Simulation summary

VTe (Cmcm), same cell size and shape as VSe by HSE06 → net magnetic moment μ 0.00 μB/atom
KLaCr$_2$O$_6$ (P4/mmm), 8 GPa by LDA → net magnetic moment μ 0.40 μB/atom